When Co2HfGa2 in I4/mmm is calculated with PBEsol, the volume is 14.2 Å3/atom.